Computed values

[rev-vdW-DF2] 4-atom Pt nanocluster on β-Si3N4(10-10) whose surface holds 4.5 NH2 and 4.5 NH per nm², best structure from the search, no reaction with the substrate (remark: the same calculation in r2SCAN+rVV10 missed its lab check; an atom lies within the surface; may include a change of the surface itself; rests on an intact structure that is metastable against reacting with the surface): binding energy of one atom to the rest of the adsorbed cluster, relative to an isolated adatom (positive if bound) = 1.60 eV